HISS + one-dimensional multiphonon theory with HSE06 coupling predicts that oxygen-site sulfur (SO) in monoclinic HfO₂ (O sublattice position coordinated by 3 Hf atoms, mean separation 2.08 Å, total spin magnetization 0 μB (charge state +4), 1 μB (charge state +3), metastable state of the +3 defect) (remark: it has rearranged away from the named sites; the same atoms are lower as another defect; a lower electronic state was found; one charge is never the lowest (negative U); the host also self-traps holes; the repulsion is overstated; depends on where the coupling is taken; such values missed their lab check badly, and real capture can be far faster) has a direct non-radiative multiphonon capture cross-section for holes at 300 K, defect initially in charge state +3 of 8.3e-23 cm².